When gaseous [Zn(acac)2]2 (acac: acetylacetonato) is calculated with PBE0-D3(BJ), the molecular dipole is 0.02 D, the HOMO level is -6.44 eV, the calculated H-L gap is 5.29 eV, the ZPVE is 1188.7 kJ/mol, the standard entropy S° at 298 K is 910 J/(mol K) and the harmonic wavenumber of the strongest infrared band is 1646 1/cm.

When Ru in place of one W atom 2.2 Å below the W(110) surface is calculated with rev-vdW-DF2, the h_Ru above the clean-surface top atomic plane is -2.21 angstrom, the off-site displacement of Ru is 0.04 angstrom, the shortest d(Ru–W) is 2.74 angstrom, the Bader effective charge of Ru is -0.61 e and the maximum relaxation distance of any host atom is 0.06 angstrom.

We ran DFT (PBEsol) on P on Al's site in B2 NiAl in Pm-3m (remark: not checked against measurements) and found that its change in defect formation energy at -1.5% volumetric strain under hydrostatic deformation is -33 meV, its change in defect formation energy at +1.5% volumetric strain under hydrostatic deformation is 31 meV, its formation energy shift under -2% in-plane biaxial strain on (001) is -39 meV, its formation energy shift under +2% in-plane biaxial strain on (001) is 14 meV, its change in defect formation energy at -1% strain under uniaxial stress along [100] is -8 meV and its change in defect formation energy at +1% strain under uniaxial stress along [100] is 2 meV.

When the gas-phase reaction TaCl5(PH3) → TaCl5 + PH3 is calculated with a collision-limit estimate on ωB97M-V//PBE0-D3(BJ) (remark: not checked against measurements), the log10 of the upper limit to the high-pressure-limit rate constant (s⁻¹) at 200 °C is 11.0, the log10 of the upper limit to the high-pressure-limit rate constant (s⁻¹) at 300 °C is 12.1 and the log10 of the upper limit to the high-pressure-limit rate constant (s⁻¹) at 400 °C is 12.8.

We ran DFT (r2SCAN) on an In atom (bonded to 5 O; 3.30 Å from the defect) at an O vacancy (charge +2; the missing O was bonded to 2 In and 1 Ga; nearest metals In at 2.2 Å, Ga at 2.3 Å, In at 2.4 Å, In at 3.3 Å and Ga at 3.6 Å) in low-density a-InGaZnO4 model with ρ = 5.53 g·cm⁻³ (remark: such values missed their lab check, which had only other elements; a learned potential made the glass) and found that its ¹¹⁵In nuclear quadrupole coupling constant (C_Q) is 175 MHz and its η_Q is 0.34.

When an O vacancy in a stack of amorphous Al2O3 between W(110) electrodes with 6.2 more O per nm² (3.6 Å from the electrode's outer plane at interface 2, in the amorphous Al2O3, at a site bonded to 3 Al, 8.8×10¹³ per cm²) is calculated with DFT (r2SCAN) (remark: one site in one model; only metastable here), the Bader electrons gained by the electrode from the defect is 0.03 and the minimum Al–Al separation across the vacancy is 2.72 angstrom.

We ran scalar-relativistic r²SCAN on a free pair of neutral sodium and antimony atoms (lowest-lying state found, classical elastic scattering, repulsive part of the interaction, Na initially at rest, vs. Sb lab kinetic energy) (remark: not checked against measurements) and found that its nuclear stopping cross-section S_n(E) at E = 630 eV is 611 eV Å², its nuclear stopping cross-section S_n(E) at E = 1889 eV is 1110 eV Å², its nuclear stopping cross-section S_n(E) at E = 6296 eV is 1810 eV Å² and its nuclear stopping cross-section S_n(E) at E = 18889 eV is 2560 eV Å².

When one HF molecule on free-standing monolayer h-BN with a triangular nine-atom hole (six B and three N) whose 9 rim atoms each carry one H (in its physisorption well on the way out) is calculated with r²SCAN+rVV10, the center-of-mass distance from the midplane of the sheet is 1.73 angstrom, the lateral offset d_∥ of the centre of mass relative to the defect centre is 1.39 angstrom, the angle between the line from the molecule's F to its H and the normal that points away from the sheet is 120 degrees, the molecular Bader charge is -0.07 e, the shortest interatomic distance between the molecule's hydrogen and the sheet's nitrogen is 1.75 angstrom and the F-H bond length in the molecule is 0.964 Å.

We ran binary-encounter-Bethe (BEB) theory on Hartree-Fock orbitals with an ωB97M-V threshold on gaseous HC3N (name: cyanoacetylene) (remark: not checked against measurements) and found that its peak position of the electron-impact ionization cross section is 80 eV.

When (cyclopentadienyl)trimethoxohafnium adsorbed on a full inhibitor layer of acetic acid (bound by AcOH → C2H3O2* + ½ H2; 7.6 per nm²) on bare Ru(0001) (1.57 nm² cell, gas at 10 Pa) is calculated with transition-state theory on optB88-vdW//r²SCAN+rVV10 (remark: not checked against measurements; with estimated vibrations), the log10 of the fractional coverage of physisorbed or chemisorbed intact molecules in equilibrium with the gas at 250 °C, not counting reactions is -8.7.

We ran detailed balance with unit sticking on rev-vdW-DF2 on CH3 on Cu(111) (remark: this method missed its lab check on binding energies) and found that its log10(k_des/s⁻¹) at 200 °C is -0.2, its log10(k_des/s⁻¹) at 300 °C is 2.6 and its log10(k_des/s⁻¹) at 400 °C is 4.5.

When gaseous ZrFCl3 (name: trichlorofluorozirconium) is calculated with ωB97M-V without VV10//ωB97X-D3(BJ) (remark: not checked against measurements), the mean static electronic polarisability is 12.0 Å^3.

When Al(CH2CHCH2)Cl2* dissociation into AlCl2* and CH2CHCH2* on the Al/Co-terminated CoAl(110) surface is calculated with optB88-vdW//rev-vdW-DF2 (remark: this method puts whole depositions too far uphill), the reaction energy with each species adsorbed separately is -0.09 eV.

When a Ga atom (neighbours O at 1.83, 1.88, 2.03 and 2.20 Å; nearest metal Ga at 2.74 Å; 1.86 Å from the defect) at an O vacancy (charge +1; the missing O was bonded to 3 Ga; nearest metals Ga at 1.6 Å, Ga at 1.9 Å, Ga at 2.1 Å, Zn at 3.2 Å and Ga at 3.2 Å) in amorphous Ga-Zn oxide (Ga:Zn = 2:1) is calculated with HSE06 on r²SCAN geometries (remark: not checked against measurements; a learned potential made the glass; this method's Ga and In couplings were 30 to 70% too small in two measured radicals; the isotropic part lacks core polarization; this form is never the stable one in HSE06), the Fermi contact term of the ⁶⁹Ga nucleus is 1445 MHz, the smallest-magnitude principal value of the ⁶⁹Ga hyperfine tensor is 1398 MHz, the intermediate-magnitude principal value of the ⁶⁹Ga hyperfine tensor is 1402 MHz and the principal ⁶⁹Ga HFCC (largest in magnitude) is 1535 MHz.

We ran rev-vdW-DF2//r²SCAN+rVV10 on the reaction O-H* + MoO2Br2 → O-MoOBr2(OH)* on Cu2O(100) with 5.6 bridging OH/nm² (model of native copper oxide) (slab cell with a surface area of 1.43 nm²) (remark: not checked against measurements) and found that its ΔE, separated reactants → adsorbed products, annealed surface is -1.18 eV.

We ran ωB97M-V without VV10//ωB97X-D3(BJ) on gaseous WOF (name: fluorooxotungsten) and found that its magnitude of the dipole moment is 1.59 D.

We ran ωB97M-V//ωB97X-D3(BJ) on the gas-phase reaction Si(CH3)3(NHSi(CH3)3) + SiF(OSiH3)3 → SiF(CH3)3 + Si(CH3)3(NHSi(OSiH3)3) (second reactant: a molecular model of a fluoride; surface modeled: silica) (remark: not checked against measurements; part of the path wasn't followed, so the barrier may be higher) and found that its enthalpy of activation at 298 K (singlet pathway, from separated reactants) is 83.2 kJ/mol.

When the gas-phase dissociative electron attachment e⁻ + Co(NH2) → Co + NH2⁻ is calculated with B2GP-PLYP-D3(BJ)//ωB97X-D3(BJ) (remark: not checked against measurements), the thermodynamic threshold (T = 0 K) is 1.66 eV.

When a vacuum-separated HfO2 (001) slab containing 6 cation planes and constructed from the tetragonal structure (space group P42/nmc) (indexed in a 3.6 × 3.6 × 5.2 Å basis, double-sided replacement of oxygen with NH, 2 per side per 25 Å² cell) is calculated with HSE06 on r²SCAN+rVV10 geometries (remark: not checked against measurements; it may have no barrier to the lower form; only metastable), the specific surface energy (mean of both faces, relative to the crystal and free NH3 and H2O at 0 K) is 2.7 J m⁻², the total energy referenced to the monoclinic (P21/c) bulk crystal and isolated NH3 and H2O at T = 0 K is 859.6 meV per cation and the substitution energy relative to the clean slab, per O replaced by NH, with NH3 as reactant and H2O as by-product (negative if exothermic) is 1.060 eV.

When Zn-Hf co-doped wurtzite AlN with 16.7% Zn and 16.7% Hf on the cation sites ((0001) thin film under -1% biaxial strain, one quasirandom Al32Zn8Hf8N48 supercell) is calculated with DFT (r2SCAN) (remark: the same calculation in r2SCAN+rVV10 missed its lab check), the in-plane optical dielectric constant (perpendicular to c) is 5.03 and the electronic contribution-only relative permittivity ε_∞,33, 3 ∥ c is 5.25.

We ran HSE06-D3(BJ)//r²SCAN+rVV10 with a ωB97M-V cluster correction on the reaction O-MoCl4* + H2 → O-MoHCl3* + HCl (co-reactant's ligand exchange; following O-H* + MoCl5 → O-MoCl4* + HCl; the grafted Mo is bonded to one O of the surface) on α-cristobalite SiO2(101) surface with a single-silanol density of 4.9 nm⁻² (lateral cell area of 1.63 nm²) (remark: not checked against measurements) and found that its adsorption energy prior to reaction, negative for binding is -0.08 eV, its overall reaction energy, from separated reactants to separated products is 0.60 eV, its reaction energy to the adsorbed product state, referenced to the separated reactants, before desorption is 0.32 eV and its energy needed to release the adsorbed product into the gas phase is 0.29 eV.

We ran ωB97M-V with measured sublimation enthalpies and rev-vdW-DF2's formation energy of the solid on the reaction Ta(N(CH3)2)5(g) + 3 Al(CH3CH(CH2)CH3)3(g) → Al3Ta(s) + 9/2 CH3CH(CH3)CH3(g) + 9/2 CH3C(CH2)CH3(g) + 5 CH3NCH2(g) + 5/2 H2(g) (remark: this method missed its lab check) and found that its Δ_rH(298 K) is 5.39 eV.

We ran a collision-limit estimate on r²SCAN-D4//PBE0-D3(BJ) on the gas-phase reaction WCl4(NH2)2 → WCl3(NH2)2 + Cl (remark: not checked against measurements) and found that its log10 of the upper limit to the high-pressure-limit rate constant (s⁻¹) at 200 °C is -8.1, its log10 of the upper limit to the high-pressure-limit rate constant (s⁻¹) at 300 °C is -3.6 and its log10 of the upper limit to the high-pressure-limit rate constant (s⁻¹) at 400 °C is -0.4.

When the reaction HF(g) → F(surface) + 1/2 H2(g) on bare buckled-dimer Ge(100), p(2×2) cell, following fluorine adsorption to 1.6 × 10¹⁴ cm⁻² (A = 1.28 nm² per surface cell) is calculated with HSE06//r²SCAN+rVV10 (remark: r2SCAN+rVV10 missed its lab check on metals), the average reaction energy from zero to this coverage is -0.80 eV.